First-principles data

[r2SCAN with independent particles and HSE06's gap, where absorption reaches 1 per μm] Ga₄Si₃O₈ in P1̄ (remark: by direct transitions alone, 0.17 eV above the indirect gap): absorption onset (α = 1 μm⁻¹) = 1.69 eV
[r2SCAN+rVV10 with independent particles and HSE06's gap, where absorption reaches 1 per μm] ZnAl3HfN5 in R3m: absorption onset (α = 1 μm⁻¹) = 0.76 eV
[r2SCAN with independent particles and vdW-DF-cx's gap, where absorption reaches 1 per μm] HgRaTeS in Cmc2₁: absorption onset (α = 1 μm⁻¹) = 0.74 eV
[r2SCAN with independent particles and r2SCAN's gap, where absorption reaches 1 per μm] KGeSiH in P3m1 (remark: by direct transitions alone, 0.05 eV above the indirect gap): absorption onset (α = 1 μm⁻¹) = 1.94 eV
[r2SCAN with independent particles and HSE06's gap, where absorption reaches 1 per μm] Sn₃F₈ in C2/m (remark: by direct transitions alone, 0.23 eV above the indirect gap): absorption onset (α = 1 μm⁻¹) = 4.85 eV
[r2SCAN+rVV10 with independent particles and HSE06's gap, where absorption reaches 1 per μm] Sr₄BaO₅ in I4/mmm (remark: 0.62 eV above the gap): absorption onset (α = 1 μm⁻¹) = 4.23 eV
[r2SCAN with independent particles and HSE06's gap, where absorption reaches 1 per μm] TiO₅S in Pnma: absorption onset (α = 1 μm⁻¹) = 3.72 eV
[r2SCAN with independent particles and HSE06's gap, where absorption reaches 1 per μm] AcSeBr in P21/c (remark: by direct transitions alone, 0.08 eV above the indirect gap): absorption onset (α = 1 μm⁻¹) = 3.88 eV
[r2SCAN+rVV10 with independent particles and r2SCAN+rVV10's gap, where absorption reaches 1 per μm] ZnLuCsTe₃ in Cmcm: absorption onset (α = 1 μm⁻¹) = 2.16 eV
[r2SCAN with independent particles and HSE06's gap, where absorption reaches 1 per μm] KSiBO₄ in Pna2₁, gap: HSE06, wavelength: 589, thickness: 500 (remark: 1.25 eV above the gap): absorption onset (α = 1 μm⁻¹) = 8.22 eV
[r2SCAN with independent particles and HSE06's gap, where absorption reaches 1 per μm] CaSrBaSeO₆ in F4̄3m (remark: 0.80 eV above the gap): absorption onset (α = 1 μm⁻¹) = 5.28 eV
[r2SCAN+rVV10 with independent particles and HSE06's gap, where absorption reaches 1 per μm] TeBr2Cl2 in I-42m: absorption onset (α = 1 μm⁻¹) = 3.62 eV